Calculated properties

[r²SCAN+rVV10] unsupported 6-cation-layer (001) slab cleaved from ferroelectric o-HfO2 (Pca21), polar axis c, 1×2 cell, with 2 × (OH⁻ added on the positive face and H⁺ added on the negative face), doped with 2 Nd for Hf and 1 O vacancy per 52 Å² cell, dopants in the outermost cation layer at the polarization's positive face (remark: not checked against measurements): mean effective coordination number of Nd = 6.2, mean bond length of Nd = 2.418 Å, mean Bader charge of Nd = 2.19 e, shortest distance from Nd to Nd = 3.63 Å, shortest distance from Nd to O vacancy = 2.29 Å, mean change in the bond vectors far from the dopants = 0.02 Å